DFT results

At the harmonic transition-state theory on RPBE//rev-vdW-DF2 level, the reaction of RuCl* with H* forming Ru* and HCl* on Ru(0001) (remark: probably too high; only an estimate, as no saddle converged) shows a log10 k_fwd (s⁻¹ per site, unit coverages) at 200 °C of -7.4, a log10 k_fwd (s⁻¹ per site, unit coverages) at 300 °C of -3.5, a log10 k_fwd (s⁻¹ per site, unit coverages) at 400 °C of -0.8 and a log10 of the reverse rate constant in s⁻¹ at 300 °C, per site at unit coverages of 13.1.